{"compound": "Nb2Se9", "space_group": "P-1", "method": "r²SCAN+rVV10", "magnetic moment [μB per atom]": 0.00}
{"compound": "Sr24MnNbW6N32", "space_group": "Cm, monoclinic", "method": "r²SCANh", "theoretical band gap [eV]": 1.70}
{"compound": "MgZnBe2Se4", "space_group": "I-4, tetragonal", "method": "HSE06 with spin-orbit coupling where it matters, at 300 K", "density-of-states mass of the holes in HSE06 [mₑ]": 0.90}
{"compound": "W2Re3O2N8H5", "space_group": "Cm, monoclinic", "method": "HSE06 hybrid DFT", "theoretical least direct gap [eV]": 2.32}
{"compound": "CaPb2O2Br2", "space_group": "Pnma", "method": "HSE06 hybrid DFT", "theoretical band gap [eV]": 3.02}
{"compound": "Th2FeNiSb2", "space_group": "I-42d", "method": "r²SCAN+rVV10", "magnetic moment [μB per atom]": 0.00}
{"compound": "BaSc8Sn2Te8", "space_group": "P2/m, monoclinic", "method": "r2SCAN meta-GGA", "magnetic moment [μB per atom]": 0.00}
{"compound": "AlSi2S", "space_group": "P-3m1, trigonal", "method": "G₀W₀@r²SCAN, before the exciton", "theoretical band gap by G0W0, before the exciton [eV]": 1.62}